DFT results

1. B* on Mo(110) with 8.9 pre-adsorbed Cl* per nm², supercell area of 1.12 nm²: r2SCAN+rVV10//rev-vdW-DF2 (remark: the same calculation in rev-vdW-DF2 missed its lab check on clean surfaces; the surface itself rearranges; the layer rearranges into a higher form than its reference, and a lower one may exist; an adsorbed atom has sunk below the surface) formation energy (against BH3(g) and H2(g)) -0.27 eV, change in adsorption energy from the clean surface (positive if weaker) 0.81 eV
2. substitutional fluorine impurity (F_O) in amorphous InGaZnO4 prepared by melt quenching at 270 K/ps, O site originally coordinated by two Ga (1.90, 2.04 Å) and two In (2.12, 2.30 Å), Fermi level at the CBM, relative to ½F2 and ½O2: HSE06 (relaxed in HSE06) (remark: a learned potential made the glass; not checked against measurements; one site in one model) formation energy (charge +1) -0.78 eV, formation energy (charge -1) 0.98 eV
3. Ru(10-15) with adsorbed CHC(C)O: r2SCAN+rVV10//rev-vdW-DF2 (remark: the same calculation in rev-vdW-DF2 missed its lab check) formation energy (against CH4(g), H2O(g) and H2(g)) 3.35 eV
4. RhCl(CO) adsorbed on CO-precovered Rh(111) with 6.0 CO per nm², supercell area of 1.01 nm²: rev-vdW-DF2 (remark: this method missed its lab check on clean surfaces) formation energy (against Rh(s), CH4(g), H2O(g), HCl(g) and H2(g)) 0.80 eV, change in adsorption energy from the clean surface (positive if weaker) 0.38 eV